Ga2B2N3As (Imm2, No. 44) by r2SCAN+rVV10 (remark: doubtful) => electron effective mass 0.82 m0
MgBeCd4S6 (Cm, No. 8) by DFT-r2SCAN => electron effective mass 0.22 m0
Ga7N2P5 (I-4m2, No. 119) by DFT-r2SCAN => electron effective mass 0.13 m0
LiTlBr2Cl2 (Cm, No. 8) by DFT-r2SCAN => electron effective mass 0.47 m0
In2Al5As4P3 (R3m, No. 160), at 0.5 GPa by DFT-PBEsol => electron effective mass 0.35 m0
C12H18Cd2Cl4N6Te2 (P-1) by PBEsol+D3(BJ) (remark: doubtful) => electron effective mass 4.98 m0
ordered Ga0.5In0.5P0.625As0.375 (Pmm2, No. 25) by DFT-PBEsol => electron effective mass 0.04 m0
lanthanum orthotantalate (I4_1/a, No. 88), at 20 GPa by DFT-r2SCAN => electron effective mass 1.73 m0
gallium antimonate (C2/m, No. 12), +0.75% shear strain between [010] and [001] by DFT-PBEsol => electron effective mass 0.23 m0
chalcopyrite zinc silicon diphosphide (I-42d, No. 122) by DFT-PBEsol => electron effective mass 0.34 m0 [lab value: electron mass = 0.4 m_e (single crystal)]
Na2ReF6 (P-3m1, No. 164) by AM05 => electron effective mass 3.28 m0
thiourea phase V (thiocarbamide), at 2 GPa by vdW-DF => electron effective mass 1.40 m0